Simulation summary

With HSE06, we obtain for Li on Ga's site next to Sc on Ga's site in wurtzite GaN [P63mc] (charge 0, spin 1, about Cs symmetry, nucleus: Li with 4 N at 1.93 to 2.22 Å, part of the defect, 2.22 Å from the atom with the most spin) a ⁷Li A-tensor eigenvalue with the smallest absolute value of -1.74 MHz, an intermediate-magnitude principal component of the ⁷Li HFC tensor of -3.86 MHz and a ⁷Li A-tensor eigenvalue with the largest absolute value of -7.58 MHz. Calculations on Li_Ga–In_Ga in monoclinic Ga₂O₃ (charge -1, spin 1/2, on the Ga site with 4 O at a mean 1.84 Å and the Ga site with 6 O at a mean 2.00 Å, about C1 symmetry, nucleus: Li with 4 O at 1.83 to 2.00 Å, part of the defect, 2.0 Å from the atom with the most spin) with HSE06 yield a ⁷Li A-tensor eigenvalue with the smallest absolute value of 3.31 MHz, an intermediate-magnitude principal component of the ⁷Li HFC tensor of -5.52 MHz and a ⁷Li A-tensor eigenvalue with the largest absolute value of -6.01 MHz. With HSE06, we obtain for Li on Zn's site next to N on O's site in wurtzite ZnO [P63mc] (charge -1, spin 1/2, about C3v symmetry, nucleus: Li with 3 O at 1.92 Å and 1 N at 2.32 Å, part of the defect, 2.32 Å from the atom with the most spin) a ⁷Li A-tensor eigenvalue with the smallest absolute value of 4.38 MHz, an intermediate-magnitude principal component of the ⁷Li HFC tensor of 4.38 MHz and a ⁷Li A-tensor eigenvalue with the largest absolute value of 14.7 MHz.